Computed values

When an unsupported (01-12) slab of corundum-type α-Al2O3 (space group R-3c) containing 7 cation layers (indexed on a 4.8 × 4.8 × 13.0 Å cell, bare) is calculated with r2SCAN+rVV10 (remark: not checked against measurements; the k-mesh can miss a band edge), the electron affinity (from the bulk band edge, face with the higher vacuum level) is 2.00 eV and the electron affinity (from the bulk band edge, face with the lower vacuum level) is 0.12 eV.

When a free-standing (100) film of 5 cation layers cut from α-PbO2-type (Pbcn) TiO2 (indexed on a 4.5 × 5.5 × 4.9 Å cell, bare) is calculated with one-shot HSE06 on r2SCAN+rVV10 orbitals and geometries (remark: not checked against measurements; one-shot gaps come out too wide in this compound; the k-mesh can miss a band edge), the electron affinity (from the bulk band edge, mean of both faces) is 4.27 eV.

When a substrate-free Hf0.5Zr0.5O2 film with a thickness of 6 cation layers, cut parallel to the (100) plane of the polar Pca21 crystal (polar axis c, Hf and Zr in alternate planes, with 2 HCl taken up on each face per 26 Å² cell) is calculated with HSE06 on r2SCAN+rVV10 geometries (remark: not checked against measurements; sensitive to the arrangement of H; the k-mesh can miss a band edge), the electron affinity (from the bulk band edge, polarization's positive face) is 3.83 eV and the electron affinity (from the bulk band edge, polarization's negative face) is 4.07 eV.

We ran HSE06 on r2SCAN+rVV10 geometries on a free-standing (010) film of 4 cation layers cut from polar orthorhombic (Pca21) ZrO2 (polar axis c, bare) (remark: not checked against measurements; the k-mesh can miss a band edge) and found that its electron affinity (from the bulk band edge, mean of both faces) is 2.89 eV.

When a free-standing (011) film of 8 cation layers cut from polar orthorhombic (Pca21) HfO2 (polar axis c, with 3 HF taken up on each face per 37 Å² cell) is calculated with one-shot HSE06 on r2SCAN+rVV10 orbitals and geometries (remark: not checked against measurements; sensitive to the arrangement of H; the k-mesh can miss a band edge), the electron affinity (from the bulk band edge, polarization's positive face) is 1.29 eV and the electron affinity (from the bulk band edge, polarization's negative face) is 3.05 eV.

We ran one-shot HSE06 on r2SCAN+rVV10 orbitals and geometries on c-CeO2(111) (fluorite, Fm-3m, free-standing slab, 5 cation layers) (with 5 H2O taken up on each face per 51 Å² cell) (remark: not checked against measurements; some molecules are loosely bound and turn easily; sensitive to the arrangement of H; one-shot gaps come out too wide in this compound; the k-mesh can miss a band edge) and found that its electron affinity (from the bulk band edge, mean of both faces) is 2.38 eV.

When a freestanding (0001)-oriented film of wurtzite ZnO (P63mc, 4 cation layers thick) (2×2 cell, with 2 × (OH⁻ added on the positive face and H⁺ added on the negative face) per 36 Å² cell) is calculated with one-shot HSE06 on r2SCAN+rVV10 orbitals and geometries (remark: not checked against measurements; sensitive to the arrangement of H; the k-mesh can miss a band edge), the electron affinity (from the bulk band edge, polarization's positive face) is 2.69 eV and the electron affinity (from the bulk band edge, polarization's negative face) is 3.43 eV.